First-principles data

Q: What does revPBE give for ordered Ge0.5Si0.5O2 [Cc, No. 9] (-0.8% (001) biaxial strain)?
A: The energy difference ΔE with respect to the unstrained lattice is 0.489 meV per atom and the avg. in-plane stress (+ = tension) is -0.614 GPa.